Formula	Theory	Remark	Barrier height from the adsorbed reactant to the transition state [eV]
*CH<sub>3</sub>C(CH)O → *CH<sub>3</sub>CCH + *O over Mo(110)	optB88-vdW//rev-vdW-DF2	the same calculation in rev-vdW-DF2 missed its lab check	0.11
bond scission in adsorbed AlH<sub>2</sub>(N(CH<sub>3</sub>)<sub>3</sub>) yielding the adsorbates AlH<sub>2</sub> and N(CH<sub>3</sub>)<sub>3</sub> on the Ru(0001) facet	optB88-vdW//rev-vdW-DF2	the same calculation in rev-vdW-DF2 missed its lab check	1.25